Crystal & Space group & System & Functional & Remark & Result \\
\hline
SrCa2LaNi & P4/mmm & - & vdW-DF & - & density of electronic states g(E) within roughly 0.2 eV on either side of the Fermi level 0.762 states/eV per atom \\
Ba$_{3}$SrSSe$_{3}$ & Pmmm, No. 47 & - & r²SCAN & - & ρ$_{calc}$ 4.641 g/cc; mean NN distance 3.219 Å; lattice constant a 4.591 Å; cell parameter along the b axis 6.515 Å; lattice constant c 9.192 Å; average distance between Ba and its 6 nearest neighbours 3.266 Å \\
ordered Sn$_{0.2}$Ge$_{0.1}$Si$_{0.7}$ & R3m, No. 160 & - & SCAN+rVV10 & doubtful: the gap is so narrow that the bands may be inverted & reciprocal of the direction-averaged inverse hole effective mass 0.169 m₀ \\
Ti$_{2}$TaS$_{5}$Se & P3m1, No. 156 & - & r²SCAN+rVV10 & - & density of electronic states g(E) within roughly 0.2 eV on either side of the Fermi level 0.319 states/eV per atom \\
Zr-Rh-Cu-Sn compound ZrRhCuSn & F$\bar{4}$3m, No. 216 & - & MACE-MPA-0 (machine-learned potential) & - & cell volume per atom 17.1 Å³ per atom \\
Cu$_{2}$CdGeSe$_{3}$Te & Cm, No. 8 & under uniaxial strain of +1% in the [010] direction & HSE06 & - & cell volume per atom 24.8 Å³ per atom \\
Pt-Ni-Zn compound Pt$_{2}$NiZn & Cmmm, No. 65 & - & PBEsol & - & lowest optical phonon frequency at Γ (imaginary shown as negative) 41.92 1/cm; e-ph coupling constant 0.262; electron mean free path (EMFP) at 300 K 8.020 nm \\
calcium copper arsenide CaCuAs & P6$_{3}$/mmc, No. 194 & - & PBEsol & - & cell volume per atom 19.3 Å³ per atom \\
Y-Sc-Ir-Zn compound YScIrZn & F$\bar{4}$3m, No. 216 & - & PBEsol+SOC & - & cell volume per atom 18.7 Å³ per atom \\
Cr-Mn-Al compound Cr$_{2}$Mn$_{3}$Al & P4/mmm, No. 123 & - & MVS & - & density of electronic states g(E) within roughly 0.2 eV on either side of the Fermi level 0.708 states/eV per atom \\
vanadium rhodium germanide VRhGe & F$\bar{4}$3m, No. 216 & - & PBEsol & - & calculated minimum direct energy gap 0.873 eV \\
KSnFI2 & P21/m & - & rVV10 & - & bulk elastic modulus 17 GPa \\